Calculations on C₁₆H₁₂BrNO₂ [P1̄, No. 2] with r2SCAN+rVV10 yield a mean Bader charge on carbon atoms of 0.18 e, a mean Bader charge on hydrogen atoms of 0.06 e, a mean Bader charge on oxygen atoms of -1.19 e, a mean Bader charge on nitrogen atoms of -1.29 e and a mean Bader charge on bromine atoms of 0.03 e.
With DFT-r2SCAN, we obtain for intermetallic Pd₂Au₈In [C2/m, No. 12] a mean Bader charge on palladium atoms of 0.06 e, a mean Bader charge on gold atoms of -0.14 e and a mean Bader charge on indium atoms of 0.99 e.
Calculations on NaCl-type gadolinium antimonide with r2SCAN+rVV10 yield a mean Bader charge on gadolinium atoms of 1.61 e and a mean Bader charge on antimony atoms of -1.61 e.
With r2SCAN+rVV10, we obtain for the cesium rubidium calcium chloride Cs₂RbCa₂Cl₇ [I4/mmm, No. 139] a mean Bader charge on cesium atoms of 0.87 e, a mean Bader charge on rubidium atoms of 0.90 e, a mean Bader charge on calcium atoms of 1.58 e and a mean Bader charge on chlorine atoms of -0.83 e.
Calculations on intermetallic La₄NiPd₃ [Pmm2, No. 25] with DFT-r2SCAN yield a mean Bader charge on lanthanum atoms of 1.32 e, a mean Bader charge on nickel atoms of -1.17 e and a mean Bader charge on palladium atoms of -1.37 e.
With r2SCAN+rVV10, we obtain for C₁₈H₁₄Cl₄CuN₄O₁₀ [P1̄, No. 2] a mean Bader charge on copper atoms of 1.30 e, a mean Bader charge on carbon atoms of 0.63 e, a mean Bader charge on oxygen atoms of -1.20 e, a mean Bader charge on nitrogen atoms of -1.36 e, a mean Bader charge on hydrogen atoms of 0.42 e and a mean Bader charge on chlorine atoms of -0.25 e.
With DFT-r2SCAN, we obtain for F1 O4 Ru1 Sr1 [C2/m, No. 12] a mean Bader charge on strontium atoms of 1.72 e, a mean Bader charge on ruthenium atoms of 2.34 e, a mean Bader charge on oxygen atoms of -0.81 e and a mean Bader charge on fluorine atoms of -0.81 e.
With r2SCAN+rVV10, we obtain for Rb4TlBr6 [P4/mnc] a mean Bader charge on rubidium atoms of 0.84 e, a mean Bader charge on thallium atoms of 0.76 e and a mean Bader charge on bromine atoms of -0.69 e.
Calculations on H4 Se1 Y2 [R3̄m, No. 166] with DFT-r2SCAN yield a mean Bader charge on yttrium atoms of 1.96 e, a mean Bader charge on hydrogen atoms of -0.66 e and a mean Bader charge on selenium atoms of -1.28 e.
Calculations on intermetallic HfTi₃Fe₄ [P4/mmm, No. 123] with DFT-r2SCAN yield a mean Bader charge on hafnium atoms of 1.29 e, a mean Bader charge on titanium atoms of 1.32 e and a mean Bader charge on iron atoms of -1.31 e.
Calculations on intermetallic ScIr₄Zn₈ [I4/mmm, No. 139] with DFT-r2SCAN yield a mean Bader charge on scandium atoms of 1.66 e, a mean Bader charge on iridium atoms of -1.07 e and a mean Bader charge on zinc atoms of 0.33 e.
With r2SCAN+U, we obtain for CaTi4O8 [P-1] a mean Bader charge on calcium atoms of 1.66 e, a mean Bader charge on titanium atoms of 2.18 e and a mean Bader charge on oxygen atoms of -1.30 e.
Calculations on B2 Cd1 F10 Xe1 [P2₁/c, No. 14] with r2SCAN+rVV10 yield a mean Bader charge on cadmium atoms of 1.62 e, a mean Bader charge on boron atoms of 2.52 e, a mean Bader charge on xenon atoms of 1.27 e and a mean Bader charge on fluorine atoms of -0.79 e.
With DFT-r2SCAN, we obtain for intermetallic Zr₂Ti₅Co₂Ni [P4/mbm, No. 127] a mean Bader charge on zirconium atoms of 0.61 e, a mean Bader charge on titanium atoms of 0.95 e, a mean Bader charge on cobalt atoms of -2.06 e and a mean Bader charge on nickel atoms of -1.83 e.
With r2SCAN+U, we obtain for Fe9Ti7O24 [P1] a mean Bader charge on iron atoms of 1.59 e, a mean Bader charge on titanium atoms of 2.35 e and a mean Bader charge on oxygen atoms of -1.28 e.
Calculations on Na2Nb3F9 [C2/m] with DFT-r2SCAN yield a mean Bader charge on sodium atoms of 0.93 e, a mean Bader charge on niobium atoms of 1.66 e and a mean Bader charge on fluorine atoms of -0.76 e.
Calculations on the calcium iron silver phosphide CaFeAgP [P4/nmm, No. 129] with DFT-r2SCAN yield a mean Bader charge on calcium atoms of 1.41 e, a mean Bader charge on iron atoms of 0.41 e, a mean Bader charge on silver atoms of -0.46 e and a mean Bader charge on phosphorus atoms of -1.36 e.
With DFT-r2SCAN, we obtain for As1 Ge2 Pd8 [C2/m, No. 12] a mean Bader charge on palladium atoms of -0.15 e, a mean Bader charge on germanium atoms of 0.52 e and a mean Bader charge on arsenic atoms of 0.16 e.
Calculations on Ba3CoON2 [P4/mmm] with DFT-r2SCAN yield a mean Bader charge on barium atoms of 1.41 e, a mean Bader charge on cobalt atoms of 0.43 e, a mean Bader charge on oxygen atoms of -1.48 e and a mean Bader charge on nitrogen atoms of -1.59 e.
With DFT-r2SCAN, we obtain for the potassium hafnium titanium oxide K₂HfTiO₅ [Cmc2₁, No. 36] a mean Bader charge on potassium atoms of 0.84 e, a mean Bader charge on hafnium atoms of 2.66 e, a mean Bader charge on titanium atoms of 2.25 e and a mean Bader charge on oxygen atoms of -1.32 e.
Calculations on Bi2 Ge1 Ti6 [P6̄2m, No. 189] with DFT-r2SCAN yield a mean Bader charge on titanium atoms of 0.96 e, a mean Bader charge on germanium atoms of -2.33 e and a mean Bader charge on bismuth atoms of -1.73 e.
With r2SCAN+rVV10, we obtain for C₄H₁₈N₂O₉P₂Zn [P1̄, No. 2] a mean Bader charge on nitrogen atoms of -1.14 e, a mean Bader charge on hydrogen atoms of 0.30 e, a mean Bader charge on zinc atoms of 1.41 e, a mean Bader charge on carbon atoms of 0.27 e, a mean Bader charge on phosphorus atoms of 3.87 e and a mean Bader charge on oxygen atoms of -1.49 e.
With r2SCAN+U+rVV10, we obtain for CsNaCoI4 [P21/m] a mean Bader charge on cesium atoms of 0.83 e, a mean Bader charge on sodium atoms of 0.88 e, a mean Bader charge on cobalt atoms of 0.87 e and a mean Bader charge on iodine atoms of -0.65 e.
Calculations on the nickel telluride Ni₃Te₂ [C2/m, No. 12] with r2SCAN+rVV10 yield a mean Bader charge on nickel atoms of 0.00 e and a mean Bader charge on tellurium atoms of -0.01 e.
With DFT-r2SCAN, we obtain for intermetallic Nb₄Cr₅MnFe₂ [Amm2, No. 38] a mean Bader charge on niobium atoms of 0.74 e, a mean Bader charge on chromium atoms of -0.21 e, a mean Bader charge on manganese atoms of -0.55 e and a mean Bader charge on iron atoms of -0.67 e.
With DFT-r2SCAN, we obtain for intermetallic SrRh₂Zn₃ [P6/mmm, No. 191] a mean Bader charge on strontium atoms of 1.38 e, a mean Bader charge on rhodium atoms of -0.80 e and a mean Bader charge on zinc atoms of 0.07 e.
With DFT-r2SCAN, we obtain for intermetallic MgRuAl₁₁ [C2/m, No. 12] a mean Bader charge on magnesium atoms of 1.57 e, a mean Bader charge on ruthenium atoms of -4.84 e and a mean Bader charge on aluminum atoms of 0.30 e.
Calculations on intermetallic TaWAl₂ [Pm, No. 6] with DFT-r2SCAN yield a mean Bader charge on tantalum atoms of 0.00 e, a mean Bader charge on tungsten atoms of -1.41 e and a mean Bader charge on aluminum atoms of 0.71 e.
With DFT-r2SCAN, we obtain for CaScGa [Pnma] a mean Bader charge on calcium atoms of 1.30 e, a mean Bader charge on scandium atoms of 1.32 e and a mean Bader charge on gallium atoms of -2.62 e.
With DFT-r2SCAN, we obtain for the vanadium platinum arsenide V₁₂Pt₃As [Pmmm, No. 47] a mean Bader charge on vanadium atoms of 0.70 e, a mean Bader charge on platinum atoms of -2.29 e and a mean Bader charge on arsenic atoms of -1.53 e.
Calculations on the copper iron oxide Cu₆FeO₈ [Fm3̄m, No. 225] with r2SCAN+U yield a mean Bader charge on copper atoms of 1.13 e, a mean Bader charge on iron atoms of 1.94 e and a mean Bader charge on oxygen atoms of -1.09 e.
With DFT-r2SCAN, we obtain for the calcium indium germanide CaInGe [C2/m, No. 12] a mean Bader charge on calcium atoms of 1.36 e, a mean Bader charge on indium atoms of -0.17 e and a mean Bader charge on germanium atoms of -1.19 e.